{"formula": "C on O's site with added H near the interface of amorphous SiO2 on amorphous InGaZnO4 (model 2)", "case": "1.7 Å into the amorphous SiO2 from interface 1", "xc": "HSE06", "remark": "one site in one model; the passivant doesn't stay bonded at the defect", "integrated spin density in charge state +3 [μ_B]": 0.00}